DFT results

Formula, Space group, System, Method, Remark, Result
ZrPS, C2/m, "Te substituting for S, 1 in 10", GGA-PBEsol, -, density of states within about 0.4 eV of the Fermi energy 0.194 states/eV per atom
ZrPt5, "P2/m, No. 10", -, EAM (force field), -, atomic volume 17 A^3/atom
(0 0 1)-oriented Pb3SeTe2 surface, "Immm, No. 71", 13.4 Å film, LAK, -, VBM depth below vacuum 4.8 eV
ordered Sn0.5Ge0.5S0.75Se1.25, "Pm, No. 6", -, HSE06+D3, -, average interlayer spacing 6.254 angstrom
Ga3Al3P4As2, "Cm, No. 8", "neutral phosphorus vacancy (V_P) (site 2 of 4), 36-atom cell", DD-r²SCANH, -, calculated largest E_g near the Fermi energy 0.971 eV; calculated electronic gap between occupied and empty levels 0.000 eV
NbW, "Fd-3m, No. 227", -, PBEsol+DMFT, -, largest long-lived d-shell local moment in the paramagnetic state 0.062 μB; largest equal-time local magnetic moment of any d shell 1.711 μB; quasiparticle mass enhancement 1/Z 1.052
CoAgAl2, Cmme, -, HSE, -, calculated band-gap energy 0.0 eV
Sr5Pd2In, "Fmmm, No. 69", "barium substitutional on strontium (Ba_Sr) (3-fold site), 1 in 20", GGA-PBEsol, -, density of states within about 0.4 eV of the Fermi energy 0.585 states/eV per atom
tavorite LiCoSO4F, -, "bismuth substitutional on cobalt (Bi_Co) (site 1 of 2), 1 in 4", PBEsol+DMFT, -, largest long-lived d-shell local moment in the paramagnetic state 2.931 μB; largest equal-time local magnetic moment of any d shell 2.944 μB
Ca5Ge3O, "Fmmm, No. 69", -, DFT-LDA, -, density of states within about 0.4 eV of the Fermi energy 0.543 states/eV per atom
L12 AuCu3, -, "yttrium substitutional on gold (Y_Au), 1 in 8", r²SCAN+SOC, -, density of states within about 0.4 eV of the Fermi energy 0.305 states/eV per atom
Pd2Au3In2, -, "(100) film, about 9 Å thick (on the ordered crystal's own axes)", r²SCAN, doubtful, density of states within about 0.2 eV of the Fermi energy 0.390 states/eV per atom
Mg4Ag3Sn, "R-3m, No. 166", "neutral magnesium-on-tin antisite (Mg_Sn), 32-atom cell, from the pure elements", HSE, doubtful: it includes the strain energy of another functional's geometry, energy of formation 0.3 eV
InAlAsSb, Cm, "neutral Sb vacancy (site 4 of 4), 32-atom cell", HSE, -, calculated electronic gap between occupied and empty levels 0.000 eV
ZrIr2Pt, "P4/mmm, No. 123", "neutral platinum vacancy (V_Pt), 32-atom cell", TM, -, density of states within about 0.4 eV of the Fermi energy 0.616 states/eV per atom
Mg2NiAg, "P4/mmm, No. 123", -, PBEsol+DMFT, -, largest long-lived d-shell local moment in the paramagnetic state 0.084 μB; largest equal-time local magnetic moment of any d shell 0.866 μB
K4OBr2, I4/mmm, "(100) surface, 7.7 Å film", HSE, -, VBM depth below vacuum 3.4 eV
PdNi2Al3, "P4/mmm, No. 123", -, vdW-DF-cx, -, density of states within about 0.2 eV of the Fermi energy 0.390 states/eV per atom
Cd2BiSbO6, "R3, No. 146", -, r²SCAN, -, single-crystal elastic constant C33 142.5 GPa; single-crystal elastic constant C44 37.12 GPa; ΔE_mix vs. R3 CdBiO3 and R3 CdSbO3 -145.1 meV per atom; Poisson's ratio from the Hill-averaged bulk and shear moduli 0.346; longitudinal wave speed c_L in a polycrystal 4.803 km s⁻¹; polycrystalline transverse sound velocity 2.332 km s⁻¹
Si2C, I41/amd, "(110) surface, 6.9 Å film", BLYP, -, E_vac − E_F 4.7 eV
Hf4S3Se5, P3m1, "P substituting for Se (site 4 of 5), 1 in 20", r²SCAN+D3(BJ), -, substitutional energy 2.2 eV
PdSnS4, P2/m, "sheet, 1 layer", MS-B86bl, -, E_vac − E_CBM 5.1 eV
Cu2HgGeS2Se2, Fmm2, "(110) surface, 5.6 Å film", r²SCAN, -, E_vac − E_CBM 4.6 eV
CaRhGa3, "I4mm, No. 107", -, DFT-LDA, -, density of states within about 0.4 eV of the Fermi energy 0.479 states/eV per atom
Hf2TiGeO8, "Pmmm, No. 47", -, HSE, -, calculated largest E_g near the Fermi energy 3.530 eV; calculated electronic gap between occupied and empty levels 3.530 eV
Rb2MnF5, "P4/mmm, No. 123", -, HSE, not the ground state, atomic volume 20 A^3/atom
(11-20)-oriented CdAl4As4Se surface, "R3m, No. 160", 8.1 Å film, GGA-PBEsol, -, E_vac − E_CBM 4.2 eV
ZnSnGe2O7, "C2, No. 5", "aluminum substitutional on tin (Al_Sn), 1 in 4", r²SCAN, -, lattice parameter a 6.583 angstrom; lattice parameter b 8.368 angstrom; c 4.904 angstrom; mean distance between the dopant and its 6 nearest neighbours 1.910 angstrom; relative change in volume per atom -2.747 %
(11-20)-oriented RhNiCu2 surface, "R-3m, No. 166", 5.1 Å film, HSE, -, density of states within about 0.2 eV of the Fermi energy 0.298 states/eV per atom; degree of spin polarisation around E_F -28.78 %; maximum site-projected spin moment 1.291 μB
HfCrP, "P-62m, No. 189", -, MACE-MPA-0 (machine-learned potential), -, Hill shear modulus 91.15 GPa; aggregate Young's modulus Y (VRH) 236.4 GPa; single-crystal elastic constant C11 294.7 GPa; single-crystal elastic constant C12 135.4 GPa; single-crystal elastic constant C13 151.9 GPa; single-crystal elastic constant C33 279.2 GPa
CdCl2, "R-3m, No. 166", "2D form, 2 layers", rev-vdW-DF2, -, VBM depth below vacuum 8.1 eV
(10-11)-oriented BaBi2O6 surface, "P-31m, No. 162", 14.8 Å film, GGA-PBEsol, -, γ_surf 0.7 J/m^2